We ran PBEsol0 on neon (Ne) (Fm-3m, #225) (at 4 GPa) and found that its computed bandgap energy is 16.23 eV. In the lab, Ne (solid) at ambient pressure shows a band gap of 21.69 eV (ionization to conduction band bottom).
We ran HSE06+D3(BJ) on C<sub>26</sub>H<sub>26</sub>Br<sub>2</sub>N<sub>2</sub>Se<sub>3</sub> (P-1, #2) (remark: doubtful: the cell isn't fully relaxed) and found that its computed bandgap energy is 1.56 eV.
When CrFe3Se4 (P-43m) is calculated with optB88-vdW, the computed bandgap energy is 0.00 eV.
We ran DFT-PBEsol on Li<sub>5</sub>La (F-43m, #216) and found that its computed bandgap energy is 0.00 eV.
We ran DFT-r2SCAN on Ta9Cu (Cmmm) and found that its computed bandgap energy is 0.00 eV.
We ran DD-RSH-CAM on C<sub>6</sub>H<sub>5</sub>BrN<sub>2</sub> (P-1, #2) and found that its computed bandgap energy is 4.65 eV.
When niobium digermanide (NbGe<sub>2</sub>) (I4/mmm, #139) (-0.75% biaxial strain in the (001) plane) is calculated with HISS, the computed bandgap energy is 0.00 eV. As measured, unstrained NbGe2 (CrSi2 type, P6222) has a band gap of 0 eV (metallic, no gap).
When InCdLiSe<sub>3</sub> (Cm, #8) (+3% biaxial strain in the (010) plane) is calculated with HSEsol, the computed bandgap energy is 1.73 eV.
We ran DFT-HSE06 on RhKF<sub>6</sub> (R-3, #148) and found that its computed bandgap energy is 1.85 eV.
We ran DFT-HSE06 on Ta2NbGe2 (P4/mbm) and found that its computed bandgap energy is 0.00 eV.
When TaNb<sub>2</sub>N<sub>3</sub> (I4/mmm, #139) (on the lattice of Nb2VN3) is calculated with LAK, the computed bandgap energy is 0.00 eV.
When Cu3AgIn5 (I-4m2) is calculated with WC, the computed bandgap energy is 0.00 eV.
We ran DFT-HSE06 on KCsSb<sub>3</sub> (Fmmm, #69) and found that its computed bandgap energy is 0.29 eV.
We ran PBEsol0 on Zn<sub>3</sub>MgS<sub>3</sub>Te (P3m1, #156) and found that its computed bandgap energy is 1.92 eV.
We ran DFT-HSE06 on Sc<sub>4</sub>AsTeSe<sub>3</sub> (P-1, #2) (P-1 order with 39% unlike pairs) and found that its computed bandgap energy is 0.00 eV.
We ran GW (G0W0 from PBEsol) on a sheet of Ge2Bi2Se5 (-0.5% biaxial strain in its plane) and found that its computed bandgap energy is 0.95 eV.
We ran TASK on HfAu<sub>3</sub>NaTe<sub>4</sub> (P-43m, #215) (+3.6% biaxial strain in the (001) plane) and found that its computed bandgap energy is 0.98 eV.
We ran DFT-HSE06 on Al<sub>6</sub>In<sub>2</sub>P<sub>5</sub>As<sub>3</sub> (P3m1, #156) and found that its computed bandgap energy is 1.55 eV.
When cadmium sulfide (CdS) (R3m, #160) is calculated with PBE0, the computed bandgap energy is 2.82 eV. When CdS (wurtzite, P63mc) is measured, the band gap is 2.5 eV.
When Pt<sub>12</sub>CuMnTa<sub>2</sub> (I4/mmm, #139) is calculated with SCAN+rVV10, the computed bandgap energy is 0.00 eV.
When RuY<sub>2</sub>LiO<sub>6</sub> (C2/m, #12) is calculated with DFT-HSE06, the computed bandgap energy is 2.25 eV.
We ran HSEsol on CrTiB<sub>4</sub> (P6/mmm, #191) and found that its computed bandgap energy is 0.00 eV.
We ran DFT-PBEsol on Sr2CaSe3 (Cmcm) (+2.25% shear strain between [001] and [010]) and found that its computed bandgap energy is 1.60 eV.
We ran HSEsol+SOC on C<sub>2</sub>H<sub>6</sub>Hg<sub>2</sub>O<sub>6</sub>S<sub>2</sub> (C2/c, #15) (at 3 GPa) and found that its computed bandgap energy is 4.27 eV.
When layered lithium niobite (-3% uniaxial strain along [1-100]) is calculated with B3PW91, the computed bandgap energy is 2.65 eV.
When BaNpO3 (Pm-3m) is calculated with PBEsol+U (remark: doubtful), the computed bandgap energy is 0.00 eV.
When Hf3TiTa4Si4 (Amm2) (-3% uniaxial strain along [010]) is calculated with HSEsol, the computed bandgap energy is 0.00 eV.
We ran HSE12 on Sn<sub>3</sub>PdSr (I4mm, #107) and found that its computed bandgap energy is 0.00 eV.
When titanium aluminum carbide 312 MAX phase (-1% biaxial strain in the (11-20) plane) is calculated with r²SCAN+D3(BJ), the computed bandgap energy is 0.00 eV. In the lab, unstrained Ti3AlC2 (MAX phase, P63/mmc) shows a band gap of 0 eV (a metal, no gap).
When GaIn<sub>2</sub>SbN<sub>4</sub> (Amm2, #38) (on the lattice of In2GaAlN4) is calculated with DFT-HSE06, the computed bandgap energy is 0.00 eV.
We ran HSEsol on CdSnTe2 (P4/mmm) (on the lattice of PbSnTe2) and found that its computed bandgap energy is 0.00 eV.
When AlPtCoTi (Pmma, #51) (+0.75% uniaxial strain along [010]) is calculated with vdW-DF-C09, the computed bandgap energy is 0.00 eV.